Computed values

[DFT (r2SCAN)] rhombohedral BiKO6Sr3 (space group R-3c): distance to the next valence band = 0.00 eV
[r2SCAN+rVV10] Ba4AgInI2 (space group P2/m): magnetisation = 0.021 T, spin polarisation at Fermi level = 44 %
[r2SCAN+rVV10] trigonal AuBa6Pt2 (space group P-31m): elastic constant (C11) = 34.0 GPa, elastic constant (C12) = 11.1 GPa, elastic constant (C13) = 8.1 GPa, elastic constant (C33) = 20.5 GPa, elastic constant (C44) = 3.5 GPa, elastic constant (C15) = 2.8 GPa
[DFT (r2SCAN)] Sc4AuGaC2 (space group P-6m2): interband ε2 (3 eV) = 7.7, interband ε2 (5 eV) = 6.2